hybrid DFT (HSE06) run on CsHSe, (100)-oriented slab, roughly 10 angstroms thick, using the ordered phase's crystallographic axes, outermost cesium atoms replaced by sodium finished: theoretical band gap = 3.45 eV
HSE12 run on YPd7Si2 (I4/mmm) finished: theoretical band gap = 0.00 eV
rev-vdW-DF2 run on GeSe4Sn (P2/m), freestanding sheet, 1 monolayer finished: theoretical band gap = 0.19 eV
HSE06+D3(BJ) run on Mo2Nb2S10W (Cm), freestanding sheet, 2L finished: theoretical band gap = 0.00 eV
PBEsol+DMFT run on CrIr5(110) surface (P4/mmm), film 3.8 angstroms in thickness finished: theoretical band gap = 0.00 eV
PBEsol+D3(BJ) run on Au2GaLaSi (P4/nmm) finished: theoretical band gap = 0.00 eV
rVV10 run on B1 uranium arsenide(001) surface, film 8.5 angstroms in thickness finished: theoretical band gap = 0.00 eV; vs observed: bulk UAs (Fm-3m): band gap = 0 eV (a metal, no gap)
MS2 run on Al4As3InP2 (Imm2) finished: theoretical band gap = 1.51 eV